Calculated properties

With r2SCAN with HSE06 band edges, we obtain for sulfur on the fluorine site in NaVO2F2 (space group P2_1, monoclinic) (crystallographic site 2a located at 0.36, 0.5, 0.24) (remark: further charges may be stable) an E(3+/2+) - E_VBM of 2.08 eV, an E_CBM - E(3+/2+) of 1.78 eV, an E(2+/+) - E_VBM of 2.33 eV and an E_CBM - E(2+/+) of 1.53 eV. With r2SCAN with HSE06 band edges, we obtain for Zn vacancy in CaZn2As2 (space group P-3m1) (in the growth that favours it most) an energy of defect formation with the Fermi level at the gap centre of 0.05 eV. With r2SCAN with HSE06 band edges, we obtain for Mo on As's site in CaMg(AsO4)F (space group C2/c) a zero-phonon energy for hole capture at a centre of charge 0 of 4.55 eV, a reorganisation energy λ for hole capture by a centre of charge 0 of 1.49 eV, an average phonon energy for hole capture in charge state 0 of 74 meV, a HR factor S, lower limit (h⁺ capture, charge state 0) of 20.1, a crossing-point barrier for nonradiative multiphonon hole capture by the center in charge state 0 of 1.57 eV and a luminescence band maximum for radiative capture of a hole by the defect with charge 0 of 3.06 eV. Calculations on the (11-20) surface of Mo6SbS8 (space group R-3) (ending in half a plane of S over half a plane of S and Mo) with r2SCAN meta-GGA yield an E_surf of 0.52 J/m^2. With r2SCAN+U, we obtain for the double perovskite Ca2MnWO6(001) surface (O-terminated, with O and MnW beneath, from the bulk band edges) an ionisation energy of 5.36 eV. With r2SCAN meta-GGA, we obtain for the KTlO(001) surface (space group C2/m, monoclinic) (K-terminated, with O beneath) an E_surf of 0.29 J/m^2. Calculations on F on S's site in BaCuScS3 (space group Cmcm) (site 4c at 0 0.94 0.25, in the growth that favours it most) with r2SCAN with HSE06 band edges yield a formation energy (charge +1, Fermi level at VBM) of 0.33 eV and a formation energy (charge 0, Fermi level at VBM) of 2.07 eV. Calculations on the complex formed by silicon on the yttrium site and an yttrium monovacancy in C-type Y2O3 with HSE06 hybrid DFT (remark: the host may rearrange around Si_Y–v_Y(+1)) yield an E(+/2-) - E_VBM of 1.78 eV and an E_CBM - E(+/2-) of 3.88 eV. Calculations on fluorine on the oxygen site in SrGa2O4 (space group P2_1/c, monoclinic) (4e site (0.23, 0.75, 0.29)) with r2SCAN with HSE06 band edges yield an E(+/-) - E_VBM of 4.45 eV and an E_CBM - E(+/-) of 0.48 eV. With r2SCAN on a learned potential's paths, we obtain for hydrogen diffusion via vacancies in Pr(HF)(BF4)2F (space group P2_1/m, monoclinic) (ion charge: 1, path: the easiest) an activation energy for migration of 1.42 eV. With HSE06 hybrid DFT, we obtain for the complex formed by carbon on the arsenic site and nitrogen on the arsenic site in zinc-blende GaAs (space group F-43m, cubic) an E_bind (positive if bound) for Fermi level at the valence band maximum of -0.22 eV, an E_bind (positive if bound) for Fermi level in the middle of the gap of -0.22 eV, an E_bind (positive if bound) for Fermi level at the conduction band minimum of -0.22 eV and an E_bind (positive if bound) for neutral defects of -0.22 eV. With HSE06 hybrid DFT, we obtain for gallium on the germanium site in orthorhombic GeS2 (space group Fdd2, orthorhombic) (crystallographic site 8a located at 0, 0, 0) (remark: further charges may be stable) an E(0/-) - E_VBM of 0.83 eV and an E_CBM - E(0/-) of 2.70 eV. With r2SCAN meta-GGA, we obtain for the Sr3In2Ge(010) surface (space group Cmcm, orthorhombic) (Sr-terminated, with 2 Sr beneath) an E_vac − EF of 2.53 eV. With HSE06 hybrid DFT, we obtain for an interstitial hydrogen atom in cubic CsK2Sb an E(+/-) - E_VBM of 1.29 eV and an E_CBM - E(+/-) of 0.48 eV. Calculations on a neutral In vacancy in Sc2CoIn (space group P4/mmm) (In-rich) with r2SCAN meta-GGA yield an E_f (unrelaxed) of 2.12 eV and a change in net magnetisation of -0.7 Bohr magnetons. Calculations on an indium monovacancy in La3InO6 (space group Cmc2_1, orthorhombic) with r2SCAN with HSE06 band edges (remark: further charges may be stable) yield an E(-/3-) - E_VBM of 1.67 eV and an E_CBM - E(-/3-) of 2.61 eV.